DFT-r2SCAN predicts that AgLaMgPd (space group R3m, #160) has a La-site Vzz of -6.13 ×10²¹ V/m², a quadrupole asymmetry parameter for lanthanum of 0.00, an abs(CQ) for La of 30.5 MHz, a highest pure quadrupole resonance frequency of lanthanum of 6.54 MHz, a Mg-site Vzz of 2.41 ×10²¹ V/m² and a quadrupole asymmetry parameter for magnesium of 0.00.
DFT-r2SCAN gives Co6Ti5V (space group Immm, #71) a V-site Vzz of -0.15 ×10²¹ V/m², a quadrupole asymmetry parameter for vanadium of 0.12, an abs(CQ) for V of 0.191 MHz and a highest pure quadrupole resonance frequency of vanadium of 0.041 MHz.
DFT-r2SCAN predicts that Sc4CTe2S (space group P2/m) has a C-site Vzz of -0.42 ×10²¹ V/m², a quadrupole asymmetry parameter for carbon of 0.14, a S-site Vzz of -1.66 ×10²¹ V/m², a quadrupole asymmetry parameter for sulfur of 0.92, an abs(CQ) for S of 2.79 MHz and a highest pure quadrupole resonance frequency of sulfur of 1.58 MHz.
DFT-r2SCAN gives La2Mo2Ge2C (space group C2/m) a La-site Vzz of 1.55 ×10²¹ V/m², a quadrupole asymmetry parameter for lanthanum of 0.00, an abs(CQ) for La of 7.72 MHz, a highest pure quadrupole resonance frequency of lanthanum of 1.65 MHz, a Mo-site Vzz of -8.76 ×10²¹ V/m² and a quadrupole asymmetry parameter for molybdenum of 0.60.
DFT-r2SCAN gives Hf4LaN6 (space group Cmcm, #63) a La-site Vzz of 9.40 ×10²¹ V/m², a quadrupole asymmetry parameter for lanthanum of 0.63, an abs(CQ) for La of 46.8 MHz and a highest pure quadrupole resonance frequency of lanthanum of 9.61 MHz.
DFT-r2SCAN predicts that Au2Cu5Ga (space group I4/mmm, #139) has a Ga-site Vzz of 2.21 ×10²¹ V/m², a quadrupole asymmetry parameter for gallium of 0.00, an abs(CQ) for Ga of 9.14 MHz and a highest pure quadrupole resonance frequency of gallium of 4.57 MHz.
r2SCAN+rVV10 predicts that C15H11FO (space group P-1) has an O-site Vzz of -17.3 ×10²¹ V/m², a quadrupole asymmetry parameter for oxygen of 0.13, an abs(CQ) for O of 10.7 MHz, a highest pure quadrupole resonance frequency of oxygen of 3.21 MHz, a F-site Vzz of 27.0 ×10²¹ V/m² and a quadrupole asymmetry parameter for fluorine of 0.19.
DFT-r2SCAN gives Ba13Mg2 (space group P-1, #2) a Mg-site Vzz of 0.47 ×10²¹ V/m², a quadrupole asymmetry parameter for magnesium of 0.89, an abs(CQ) for Mg of 2.24 MHz and a highest pure quadrupole resonance frequency of magnesium of 0.603 MHz.
r2SCAN+rVV10 predicts that Ba2CuNi2 (space group R-3m, #166) has a Ba-site Vzz of -6.10 ×10²¹ V/m², a quadrupole asymmetry parameter for barium of 0.00, an abs(CQ) for Ba of 34.8 MHz, a highest pure quadrupole resonance frequency of barium of 17.4 MHz, a Ni-site Vzz of 6.77 ×10²¹ V/m² and a quadrupole asymmetry parameter for nickel of 0.00.
DFT-r2SCAN gives Ba3ZnTe2O9 (space group P-3m1) a Zn-site Vzz of 0.49 ×10²¹ V/m², a quadrupole asymmetry parameter for zinc of 0.00, an abs(CQ) for Zn of 1.45 MHz, a highest pure quadrupole resonance frequency of zinc of 0.435 MHz, a Te-site Vzz of -8.10 ×10²¹ V/m² and a quadrupole asymmetry parameter for tellurium of 0.00.
DFT-r2SCAN gives GdYO3 (space group Pnma) an Y-site Vzz of -13.0 ×10²¹ V/m², a quadrupole asymmetry parameter for yttrium of 0.81, a Gd-site Vzz of 20.8 ×10²¹ V/m², a quadrupole asymmetry parameter for gadolinium of 0.60, an abs(CQ) for Gd of 639 MHz and a highest pure quadrupole resonance frequency of gadolinium of 338 MHz.
r2SCAN+rVV10 predicts that Ba2Pt (space group R-3m) has a Ba-site Vzz of 0.46 ×10²¹ V/m², a quadrupole asymmetry parameter for barium of 0.00, an abs(CQ) for Ba of 2.65 MHz and a highest pure quadrupole resonance frequency of barium of 1.33 MHz.